Calculated properties

compound & case & functional & remark & result \\
\hline
near-interface C_Si centre for SiO$_2$ on the polar faces of 4H-SiC, interface model 3 & Si-face (0001) 4H-SiC/SiO$_2$ interface 1, 0.8 Å into the 4H-SiC, 3C+1O coordination & HISS & one site in one model; a metastable level in HSE06; its rebonding leaves an atom further out short of a bond; the same calculation in HSE06 missed its lab check & (+2/+1) charge transition level above the VBM of 4H-SiC 0.56 eV \\
H interstitial near the Al$_2$O$_3$/4H-SiC(0001) interface & Al$_2$O$_3$/4H-SiC(000$\bar{1}$) C-face interface 2, 0.4 Å into the amorphous Al$_2$O$_3$, neighbours 1 C at q = +1 and 1 C at q = -1 & TASK & one site in one model; one charge is only metastable; includes a wider rearrangement of the stack; the H stays a proton, with its electrons on the stack's own atoms; the same calculation in HSE06 missed its lab check & (0/-1) charge transition level above the VBM of 4H-SiC -2.15 eV \\